Computed values

PET-OMAD-S (machine-learned potential) run on Pt3YP in I4mm, tetragonal finished: bulk modulus K = 178 GPa
r2SCAN run on SnAuScS2Se in Cmcm, orthorhombic, Br_Se defect, site fraction 1/6 finished: calculated widest gap in the density of states around EF = 0.425 eV, calculated HOMO-LUMO energy gap ΔEHL = 0.000 eV